Calculations on the ligand transfer Cl* + HI → I* + HCl, which hands I to a top La atom (originally bonded to 8 Cl) on LaCl3(10-10) slab (simulation cell with a 1.96 nm² cross-section parallel to the surface) with r2SCAN+rVV10 yield a length of the new I-La bond in the product of 3.32 Å.